According to r2SCAN, a palladium dopant on a nickel site in orthorhombic NiNbTa (space group No. 69) (site fraction 1/12) has an average DOS within approximately ±0.4 eV of the Fermi level of 0.908 states/eV per atom.
According to r2SCAN, a cadmium dopant on a titanium site in rocksalt TiC (site fraction 1/16) has an average DOS within approximately ±0.4 eV of the Fermi level of 0.207 states/eV per atom.